First-principles data

FrSeO2F (space group P21/m), (010) surface, 9.9 Å film
functional: sX-LDA
CBM depth below vacuum: 2.80 eV

AlGaBAs3(010) surface (space group Cm), 3.8 Å film
functional: WC
CBM depth below vacuum: 3.55 eV

VLaO3, (100) film, about 8 Å thick
functional: DFT-r2SCAN
remark: not the ground state
CBM depth below vacuum: 3.25 eV

Sn2GeSi(110) surface (space group I-42d), 4.3 Å film, hydrogen-capped
functional: HISS
CBM depth below vacuum: 2.82 eV

AcOBr (space group P4/nmm), (100) surface, 4.3 Å film
functional: DFT-r2SCAN
CBM depth below vacuum: 2.13 eV

anti-CdCl2-type Cs2O(11-20) surface (space group R-3m), 12.4 Å film
functional: TPSS
CBM depth below vacuum: 1.05 eV
expt.: Cs2O (R-3m): electron affinity 0.6 eV (n-type)

In4P3As(11-20) surface (space group P3m1), 8.4 Å film
functional: DFT-r2SCAN
CBM depth below vacuum: 3.81 eV

SrCsSbBr6(11-20) surface (space group P312), 3.8 Å film
functional: DFT-PBEsol
remark: doubtful: the cells may differ in a second way, such as a distortion that only some of them made, so their differences needn't come from the stated change
CBM depth below vacuum: 4.01 eV

NiSrO3(10-10) surface (space group P63mc), 9.3 Å film
functional: DFT-PBEsol
CBM depth below vacuum: 3.06 eV

RhSbS3 (space group P21/m), sheet, 1 layer
functional: r2SCAN+D3(BJ)
CBM depth below vacuum: 4.74 eV

GaNbF6, (001) film, about 13 Å thick (on the ordered crystal's own axes), with Br for the outermost F
functional: DFT-r2SCAN
CBM depth below vacuum: 4.41 eV

ZrHfS2Se2 (space group Cm), sheet, 3 layers
functional: HSE06+D3
remark: doubtful: the step to a band edge, which was taken from another method's bands, may not hold here
CBM depth below vacuum: 4.93 eV

In3B2PAs4(100) surface (space group Imm2), 7.6 Å film
functional: HISS
remark: doubtful
CBM depth below vacuum: 4.36 eV

HfBaP2(11-20) surface (space group R-3m), 3.9 Å film
functional: DFT-HSE06
CBM depth below vacuum: 2.43 eV

VPO5 (space group P4/nmm), sheet, 2 layers
functional: HISS
CBM depth below vacuum: 5.54 eV

InTa2Se2S2(100) surface (space group Imm2), 6.8 Å film
functional: DFT-r2SCAN
CBM depth below vacuum: 4.41 eV

4H-AgI (space group P63mc), sheet, 4 layers
functional: rVV10
remark: doubtful
CBM depth below vacuum: 4.48 eV

Pb3S2Se(010) surface (space group C2/c), 19.0 Å film
functional: sX-LDA
CBM depth below vacuum: 4.39 eV

Al4GaN5(100) surface (space group I-4), 10.4 Å film
functional: TASK
CBM depth below vacuum: 3.93 eV

CaGe2As2 (space group R-3m), sheet, 2 layers
functional: DFT-r2SCAN
CBM depth below vacuum: 3.71 eV

MgCa2AsSb(100) surface (space group Cmc21), 6.6 Å film
functional: MS0
CBM depth below vacuum: 3.29 eV

PtSbAs(001) surface (space group P213), 12.4 Å film
functional: rMS-RPBEl
CBM depth below vacuum: 4.66 eV

InSiTe3 (space group P-31m), sheet, 2 layers
functional: rev-vdW-DF2
CBM depth below vacuum: 4.76 eV

GdCuOSe (space group P4/nmm), (100) surface, 3.9 Å film
functional: DFT-HSE06
CBM depth below vacuum: 2.75 eV

CdMgSSe(010) surface (space group Pmc21), 14.4 Å film
functional: mTASK
CBM depth below vacuum: 2.87 eV

B8 MgTe(11-20) surface, 10.5 Å film
functional: HSE12s
CBM depth below vacuum: 4.11 eV

La2OS2 (space group Cmc21), (010) surface, 7.6 Å film
functional: DFT-HSE06
CBM depth below vacuum: 2.30 eV

In5N4P (space group R3m), (11-20) surface, 7.2 Å film
functional: HSE12
CBM depth below vacuum: 4.40 eV

SnZnO3(010) surface (space group Pnc2), 11.7 Å film
functional: DFT-PBEsol
CBM depth below vacuum: 5.12 eV

Cd3HgSe4 (space group Pmn21), (110) surface, 11.3 Å film
functional: DFT-r2SCAN
CBM depth below vacuum: 4.44 eV

Ga2InAs2Sb(010) surface (space group Cm), 10.5 Å film
functional: DFT-HSE06
CBM depth below vacuum: 3.85 eV

Ga2In3As2Sb3(100) surface (space group I-4m2), 6.6 Å film
functional: DFT-r2SCAN
CBM depth below vacuum: 4.56 eV